Simulation summary

At the GGA-PBEsol level, Ni$_{2}$Pt$_{2}$PdMn (P2/m, No. 10) shows a DOS within ~0.4 eV of E$_{F}$ of 1.299 states/eV per atom and a maximum local spin moment of 3.516 μB.